Task: estimate the r2SCAN+rVV10 result for K4Na4Tl3InAl4F24 in No. 111.
Answer: elastic shear modulus 27 GPa and E 70 GPa

Task: estimate the DFT-r2SCAN result for BiB2AsO6 in No. 1.
Answer: elastic shear modulus 21 GPa and E 55 GPa